Calculated properties

- InGa3AlP5 [P1], neutral Al-on-Ga antisite (site 2 of 3), 40-atom cell, from the pure elements: LDA (remark: doubtful: it includes the strain energy of another functional's geometry) formation enthalpy -0.43 eV
- Y₃Pt₂AgIn₃ [P31m], neutral indium self-interstitial, 27-atom supercell, elemental reference states: HSE06 (remark: doubtful: it includes the strain energy of another functional's geometry) formation enthalpy 2.58 eV
- RuPdGa₂ [Fm3̄m], neutral palladium-on-gallium antisite, 32-atom supercell, elemental reference states: MS0 (remark: doubtful: it includes the strain energy of another functional's geometry) formation enthalpy 0.59 eV
- BaSrSiO₄ [P2₁/m], neutral vacancy on the barium sublattice, 28-atom supercell, elemental reference states: N12 (remark: doubtful: it includes the strain energy of another functional's geometry) formation enthalpy 8.65 eV
- Sc₂Pt₂In [P4/mbm], neutral vacancy on the platinum sublattice, 30-atom supercell, elemental reference states: PBEsol formation enthalpy 2.00 eV
- ScNiNO [Pmmm], neutral hydrogen interstitial, 32-atom supercell, elemental reference states: PBEsol formation enthalpy 0.63 eV
- Ti₅GaSb₂ [I4/mcm], neutral vacancy on the antimony sublattice, 32-atom supercell, elemental reference states: r2SCAN formation enthalpy 3.98 eV
- ScZn2 [P6/mmm], neutral Zn vacancy, 36-atom cell, Sc-rich: vdW-DF2 (remark: doubtful: it includes the strain energy of another functional's geometry) formation enthalpy 0.78 eV
- anhydrous magnesium sulfate [Pmn2₁], neutral vacancy on the oxygen sublattice (site 2 of 3), 24-atom supercell, elemental reference states: WC (remark: doubtful: it includes the strain energy of another functional's geometry) formation enthalpy 2.71 eV
- Co₃Ni₅ [P2/m], neutral cobalt-on-nickel antisite (site 1 of 3), 32-atom supercell, Ni-rich conditions: PET-OMat-S (machine-learned potential) formation enthalpy 0.01 eV
- MgCu5 [F-43m], neutral Cu vacancy (6-fold site), 48-atom cell, Cu-rich: r2SCAN+D4 formation enthalpy 0.97 eV
- Mg2Cu5Ga4 [Fmmm], neutral Cu-on-Mg antisite, 33-atom cell, from the pure elements: LDA (remark: doubtful: it includes the strain energy of another functional's geometry) formation enthalpy 1.11 eV
- SrCaCu₂P₂ [P3̄m1], neutral vacancy on the calcium sublattice, 24-atom supercell, elemental reference states: r2SCAN-L (remark: doubtful: it includes the strain energy of another functional's geometry) formation enthalpy 3.51 eV
- Rh₂ZnIn₅ [P4₂/m], neutral indium-on-zinc antisite, 32-atom supercell, elemental reference states: PET-OMat-S (machine-learned potential) formation enthalpy 0.11 eV
- Mo2Ru3Si3Ge2 [P2/m], neutral Mo vacancy, 30-atom cell, from the pure elements: PBEsol (remark: doubtful: this method may have relaxed the cell to another structure than the given one) formation enthalpy 0.85 eV
- Ca2Pd3AuGa4 [P-4m2], neutral Au-on-Ca antisite, 30-atom cell, from the pure elements: MS-B86bl (remark: doubtful: it includes the strain energy of another functional's geometry) formation enthalpy 2.51 eV
- Hf₄RhAu [P4/mmm], neutral vacancy on the rhodium sublattice, 24-atom supercell, elemental reference states: HSE06 (remark: doubtful: it includes the strain energy of another functional's geometry) formation enthalpy 2.85 eV
- CaMg₃O₄ [Pmmm], neutral oxygen self-interstitial, 32-atom supercell, elemental reference states: SevenNet-l3i5 (machine-learned potential) formation enthalpy 0.96 eV
- BaSrZn2 [P4/mmm], neutral H interstitial, 32-atom cell, from the pure elements: r2SCAN formation enthalpy -0.42 eV
- Hf₃PtSe₈ [P3̄m1], neutral vacancy on the hafnium sublattice (site 2 of 2), 36-atom supercell, elemental reference states: BEEF-vdW (remark: doubtful: it includes the strain energy of another functional's geometry) formation enthalpy 6.87 eV
- NiCu₇ [P2/m], neutral vacancy on the nickel sublattice, 32-atom supercell, Ni-rich conditions: vdW-DF-C09 (remark: doubtful: it includes the strain energy of another functional's geometry) formation enthalpy 1.71 eV
- HfSnS₃Te [Cm], neutral sulfur-on-tellurium antisite (next to 3 Hf), 24-atom supercell, elemental reference states: rev-vdW-DF2 (remark: doubtful: it includes the strain energy of another functional's geometry) formation enthalpy -1.27 eV
- Ti₃HfCN₃ [Amm2], neutral vacancy on the carbon sublattice, 32-atom supercell, elemental reference states: HSE06 (remark: doubtful: it includes the strain energy of another functional's geometry) formation enthalpy 1.70 eV
- Ti5NbIr6 [Immm], neutral Ti vacancy (next to 8 Ir, 2 Nb and 2 Ti), 24-atom cell, from the pure elements: r2SCAN+SOC (remark: doubtful: it includes the strain energy of another functional's geometry) formation enthalpy 3.24 eV
- Ti₂PBi [P6₃/mmc], neutral phosphorus-on-bismuth antisite, 32-atom supercell, elemental reference states: r2SCAN+D3(BJ)+SOC (remark: doubtful: it includes the strain energy of another functional's geometry) formation enthalpy -0.98 eV
- CaMgP [I4/mmm], neutral vacancy on the magnesium sublattice, 30-atom supercell, elemental reference states: LDA (remark: doubtful: it includes the strain energy of another functional's geometry) formation enthalpy 0.54 eV
- PdTeSe [P2₁/m], neutral selenium self-interstitial, 48-atom supercell, elemental reference states: MS1 (remark: doubtful: it includes the strain energy of another functional's geometry) formation enthalpy 2.41 eV
- TaMo₃Se₇Te [Cm], neutral vacancy on the selenium sublattice (site 3 of 7), 24-atom supercell, elemental reference states: r2SCAN+rVV10 formation enthalpy 3.17 eV
- InNiGe [F-43m], neutral Ni-on-Ge antisite, 24-atom cell, from the pure elements: r2SCAN+rVV10 (remark: doubtful) formation enthalpy 0.97 eV
- ScInCrF6 [C2], neutral F interstitial, 27-atom cell, from the pure elements: LDA (remark: doubtful: it includes the strain energy of another functional's geometry) formation enthalpy -4.01 eV
- CuInGa₄Se₈ [P4̄2m], neutral hydrogen interstitial, 28-atom supercell, elemental reference states: HSE06 (remark: doubtful: it includes the strain energy of another functional's geometry) formation enthalpy 1.74 eV
- Nb₂V₂CN₃ [P3m1], neutral nitrogen self-interstitial, 32-atom supercell, elemental reference states: r2SCAN formation enthalpy 3.80 eV